Formula & Symmetry & System & Method & Remark & Result \\
\hline
SnZrSrBaO6 & No. 216 & - & MACE-MPA-0 (machine-learned potential) & - & formation enthalpy -2.87 eV per atom \\
TaMoSe2Te2 & P-6m2 & +1.2% biaxial strain in the (0001) plane & rev-vdW-DF2 & - & atomic volume 23.8 Å³/atom \\
CuAgLi4P2 & No. 160 & - & PET-MAD-S 1.6 (machine-learned potential) & - & formation enthalpy -0.52 eV per atom \\
rock salt rubidium fluoride & No. 225 & (110) plane strained biaxially by -3%, remaining dimensions unchanged & GLLB-SC & doubtful & hole effective mass (harmonic mean over directions) 2.971 mₑ \\